## amorphous In-Ga mixed oxide with a molar In-to-Ga ratio of 1:5, O atom (bonded to 1 In and 2 Ga; to 2 In and 1 Ga without the defect; 3.92 Å from the defect) at an O vacancy holding one H (charge -1; as H on metal; the missing O was bonded to 3 Ga; nearest metals Ga at 2.1 Å, Ga at 2.2 Å, Ga at 2.3 Å, Ga at 3.1 Å and Ga at 3.7 Å)
r2SCAN meta-GGA results
remark: such values missed their lab check; a learned potential made the glass; metals trap two of the electrons, and in HSE06 such forms are almost never as stable as charge +1; includes a lasting rearrangement of the glass
¹⁷O quadrupolar coupling constant C_Q: 5.40 MHz
quadrupolar asymmetry: 0.08

## In₂O₃ in the amorphous phase, O atom (bonded to 3 In; to 4 In without the defect; 2.58 Å from the defect) at an O vacancy holding one H (charge +1; as H on metal; the missing O was bonded to 4 In; nearest metals In at 1.8 Å, In at 2.6 Å, In at 2.6 Å, In at 3.6 Å and In at 3.6 Å)
LAK on r²SCAN geometries results
remark: such values missed their lab check; a learned potential made the glass; includes a lasting rearrangement of the glass; the sign means little, as η is near 1
¹⁷O quadrupolar coupling constant C_Q: -3.42 MHz

## amorphous multicomponent oxide with In, Ga and Zn cations in a mole ratio of 1:2:1, O atom (bonded to 1 In, 2 Ga and 1 Zn; to 1 In and 2 Ga without the defect; 3.94 Å from the defect) at an O vacancy (charge +2; the missing O was bonded to 3 In; nearest metals In at 2.3 Å, In at 2.5 Å, In at 2.7 Å, Ga at 3.3 Å and Ga at 3.9 Å)
r2SCAN meta-GGA results
remark: such values missed their lab check; a learned potential made the glass
¹⁷O quadrupolar coupling constant C_Q: -4.33 MHz
quadrupolar asymmetry: 0.47

## amorphous InGaZnO₄ cooled from the melt at 270 K/ps, O atom (bonded to 2 Ga and 2 Zn; 3.93 Å from the defect) at an O vacancy (charge +2; the missing O was bonded to 2 In, 1 Ga and 1 Zn; nearest metals In at 2.3 Å, Zn at 2.5 Å, In at 3.0 Å, Ga at 3.3 Å and Ga at 3.4 Å)
r2SCAN meta-GGA results
remark: such values missed their lab check; a learned potential made the glass; includes a lasting rearrangement of the glass
¹⁷O quadrupolar coupling constant C_Q: 3.31 MHz
quadrupolar asymmetry: 0.28

## amorphous multicomponent oxide with In, Ga and Zn cations in a mole ratio of 2:1:1, O atom (bonded to 2 In and 2 Zn at 1.96 to 2.18 Å), sample 4, generated by quenching, no defect introduced
r²SCAN with semicore states results
remark: such values missed their lab check; a learned potential made the glass
¹⁷O quadrupolar coupling constant C_Q: 1.71 MHz

## amorphous In-Ga-Zn oxide (In:Ga:Zn = 2:2:1), O atom (bonded to 4 In at 2.09 to 2.39 Å), defect-free, quenched sample 7
LAK on r²SCAN geometries results
remark: such values missed their lab check; a learned potential made the glass
¹⁷O quadrupolar coupling constant C_Q: -1.04 MHz

## amorphous In-Ga mixed oxide with a molar In-to-Ga ratio of 3:1, O atom (bonded to 3 In and 1 Ga; 2.79 Å from the defect) at interstitial H (charge -1; as H on metal; nearest metals In at 1.8 Å, In at 2.2 Å, In at 2.5 Å, In at 3.0 Å and In at 3.1 Å)
HSE06 on r²SCAN geometries results
remark: such values missed their lab check; a learned potential made the glass; usually not the lowest form at this charge
¹⁷O quadrupolar coupling constant C_Q: 2.80 MHz

## amorphous In-Zn oxide (In:Zn = 1:2), O atom (bonded to 1 In and 3 Zn at 1.97 to 2.12 Å), defect-free, quenched sample 1
r2SCAN meta-GGA results
remark: such values missed their lab check; a learned potential made the glass
¹⁷O quadrupolar coupling constant C_Q: -1.80 MHz
quadrupolar asymmetry: 0.27